Computed values

Task: estimate the PET-OMat-S (machine-learned potential) result for AgGaPt2 in I4/mmm.
Answer: lowest optical phonon at the zone centre (negative if imaginary) 85.00 cm⁻¹